DFT results

formula & symmetry & system & method & remark & result & experimental value \\
\hline
Au2Zn2In & P4/mbm & neutral Au-on-In antisite, 30-atom cell & HSE06 hybrid DFT & - & DOS within ~0.4 eV of E_F 0.249 states/eV per atom & - \\
MgO2 & Pa-3 & Ta substituting for Mg, 1 in 8 & PET-OMat-S (machine-learned potential) & - & substitutional energy -1.20 eV & - \\
21R-carborundum & - & - & GW (G0W0@r2SCAN) & - & calculated largest E_g near the Fermi energy 2.781 eV; calculated energy of the lowest unoccupied state relative to the highest occupied state 2.781 eV & band gap 2.86 eV (21R, 4.2 K, indirect, exciton gap (exciton binding energy not added)) \\
tetragonal sodium chromate(VI) (Na2CrO4) & I-42m & (100) facet, 13.8 Å film & WC & doubtful: it includes the strain energy of another functional's geometry & surface energy 0.32 J/m^2 & - \\
(11-20) rhombohedral Cl4HNa5 surface & R-3m & 3.9 Å film & GGA-PBEsol & - & EA 1.74 eV & - \\
cubic PtZn3 & Pm-3m & neutral V_Pt, 32-atom cell & r2SCAN+D3(BJ) & - & DOS within ~0.4 eV of E_F 0.290 states/eV per atom & - \\
trigonal La3N2S & P-3m1 & neutral V_N, 24-atom cell, from the pure elements & r2SCAN meta-GGA & - & formation enthalpy 3.82 eV & - \\
tetragonal ordered Hf0.5Zr0.5RuCo4 & P-4m2 & - & GGA-PBEsol & - & magnetization M 1.05 μB per atom & - \\
cubic CoIr3Mo12 & Fm-3 & - & r2SCAN meta-GGA & - & DOS within ~0.4 eV of E_F 0.952 states/eV per atom; spin polarization near the Fermi level -7.75 %; largest on-site spin moment 1.848 Bohr magnetons; enthalpy of mixing ΔH_mix from the Pm-3n end members Mo3Ir and Mo3Co -4.698 meV per atom & - \\
tetragonal Cu2Ni5PdPt4 & I4mm & - & MACE-MPA-0 (machine-learned potential) & - & transverse acoustic velocity v_T in polycrystalline form 2.406 km/s; Debye temperature (elastic) 339.9 K & - \\
MgZn5S5Se & P3m1 & Bi substituting for Se, 1 in 4 & DFT-LDA & doubtful: the moment doesn't fit the electron count, so bands are partly filled on this k-mesh & total magnetic moment per cell 0.556 Bohr magnetons; largest on-site spin moment 0.212 Bohr magnetons & - \\
(10-10) hexagonal BaGa2Ir surface & P63/mmc & 3.7 Å film & SG4 & doubtful: it includes the strain energy of another functional's geometry & surface energy 1.12 J/m^2 & - \\
NbRu2Ni & P4/mmm & Ta substituting for Nb, 1 in 8 & HSE06 hybrid DFT & doubtful: it includes the strain energy of another functional's geometry & substitutional energy -0.27 eV & - \\
orthorhombic HfMoO4 & Cmmm & - & PBEsol+SOC & - & calculated energy gap 0.00 eV & - \\
rhombohedral Co8ScTi3 & R3m & - & GGA-PBEsol & - & atomic volume 12.0 A^3/atom & - \\
triclinic Al3As3In4P4 & P1 & neutral V_In (site 1 of 4), 28-atom cell, from the pure elements & HSE06 hybrid DFT & doubtful: it includes the strain energy of another functional's geometry & formation enthalpy 4.83 eV & - \\